Calculated properties

Calculations on the reaction Si-O + H2O → Si-OH + H-O of one molecule with one Si-O bond in porous organosilica glass (SiCOH) with Me/Si = 2/3 (simulation cell: Si27C18O45H54) (attack on Si bonded to 3 O and 1 C, cleaving one typical 1.63 Å bond to O that bridges 2 Si at 133°) with transition-state theory on r2SCAN+rVV10 (remark: not checked against measurements; the glass is a bond-switching model; no tunnelling or back reaction) yield a log10 prefactor (s⁻¹, incl. ZPE term, 900 °C) of 12.0.
Calculations on the reaction Si-CH3 + HCl → Si-Cl + CH4 of one molecule with one Si-CH3 bond in Si40C44H60 model of a-SiC:H at 42 at% H (at one 1.87 Å bond picked for a low transition state, with the attacked Si bonded to 1 H and 3 C, and the leaving C to 3 H and 1 Si at angles of 107°, 112° and 114° to the bond) with transition-state theory on r2SCAN+rVV10 (remark: not checked against measurements; the glass is a bond-switching model; no tunnelling or back reaction) yield a log10 prefactor (s⁻¹, incl. ZPE term, 900 °C) of 12.8.
Calculations on the reaction Si-H + CH3OH → Si-OCH3 + H2 of one molecule with one Si-H bond in amorphous Si44N62H26 (a model of SiN:H at 20 at.% H concentration) (for one representative 1.47 Å bond, attacked Si with Si–H 1.47 Å and Si–N 1.70, 1.73 and 1.78 Å, leaving H bonded to 1 Si) with transition-state theory on r2SCAN+rVV10 (remark: not checked against measurements; the glass is a bond-switching model; no tunnelling or back reaction) yield a log10 prefactor (s⁻¹, incl. ZPE term, 900 °C) of 12.9.
With transition-state theory on r2SCAN+rVV10, we obtain for the reaction Si-CH3 + CH3OH → Si-OCH3 + CH4 of one molecule with one Si-CH3 bond in a-SiCN:H with 39 at.% H (modeled as Si36N22C28H54) (at one representative 1.87 Å Si–C bond, attacked Si coordinated by 1 H and 3 C, leaving C by 3 H and 1 Si at 105°, 113° and 114° to that bond) (remark: not checked against measurements; the glass is a bond-switching model; no tunnelling or back reaction) a log10 prefactor (s⁻¹, incl. ZPE term, 900 °C) of 12.9.
Calculations on the reaction Si-O + H2O → Si-OH + H-O of one molecule with one Si-O bond in densified amorphous SiO2 (at one 1.65 Å bond picked for a low transition state, with the attacked Si bonded to 4 O, and the leaving O to 2 Si at an angle of 123° to the bond) with transition-state theory on r2SCAN+rVV10 (remark: not checked against measurements; the glass is a bond-switching model; no tunnelling or back reaction) yield a log10 prefactor (s⁻¹, incl. ZPE term, 900 °C) of 13.8.
Calculations on the reaction Si-C + H2O → Si-OH + H-C of one molecule with one Si-C bond in Si28B24N54C8H10 model of amorphous SiBCN with 8 at.% hydrogen (reaction at Si having 2 Si–N and 2 Si–C bonds, cleaving a representative 2.01 Å bond to C that is 4-fold coordinated by Si at 91°, 115° and 117° to the cleaved bond) with transition-state theory on r2SCAN+rVV10 (remark: not checked against measurements; the glass is a bond-switching model; rough, as the saddle's unstable mode wasn't resolved; no tunnelling or back reaction) yield a log10 prefactor (s⁻¹, incl. ZPE term, 25 °C) of 13.3, a log10 prefactor (s⁻¹, incl. ZPE term, 400 °C) of 13.1 and a log10 prefactor (s⁻¹, incl. ZPE term, 900 °C) of 13.0.
Calculations on the reaction Si-O + NH3 → Si-NH2 + H-O of one molecule with one Si-O bond in Si40O40N18C10H14 model of amorphous SiOCN with 11 at.% hydrogen (for cleavage of one typical 1.63 Å bond between the Si under attack (bound to 1 O, 2 N, 1 C) and the departing O (bound to 2 Si, bond angle 114°)) with transition-state theory on r2SCAN+rVV10 (remark: not checked against measurements; the glass is a bond-switching model; no tunnelling or back reaction) yield a log10 prefactor (s⁻¹, incl. ZPE term, 25 °C) of 13.1, an intrinsic rate constant at 400 °C with the molecule in place at the bond (log10 of the value in s⁻¹) of -9.3, a log₁₀ k_eff (effective rate per bond in s⁻¹, equilibrium with 1 bar gas, 400 °C) of -11.4, a log10 prefactor (s⁻¹, incl. ZPE term, 400 °C) of 12.2, an intrinsic rate constant at 900 °C with the molecule in place at the bond (log10 of the value in s⁻¹) of -0.5 and a log₁₀ k_eff (effective rate per bond in s⁻¹, equilibrium with 1 bar gas, 900 °C) of -4.4.
Calculations on the reaction Ge-O + HF → Ge-F + H-O of one molecule with one Ge-O bond in a-GeO2 (at one 1.76 Å bond picked as typical, with the attacked Ge bonded to O at 1.74, O at 1.76, O at 1.76 and O at 1.77 Å, and the leaving O to 2 Ge at an angle of 126° to the bond) with transition-state theory on r2SCAN+rVV10 (remark: not checked against measurements; a learned potential made the glass; the attacked bond doesn't fully break; no tunnelling or back reaction) yield a log10 prefactor (s⁻¹, incl. ZPE term, 25 °C) of 13.5, an intrinsic rate constant at 400 °C with the molecule in place at the bond (log10 of the value in s⁻¹) of 6.3, a log₁₀ k_eff (effective rate per bond in s⁻¹, equilibrium with 1 bar gas, 400 °C) of 2.8, a log10 prefactor (s⁻¹, incl. ZPE term, 400 °C) of 12.6, an intrinsic rate constant at 900 °C with the molecule in place at the bond (log10 of the value in s⁻¹) of 8.7 and a log₁₀ k_eff (effective rate per bond in s⁻¹, equilibrium with 1 bar gas, 900 °C) of 3.9.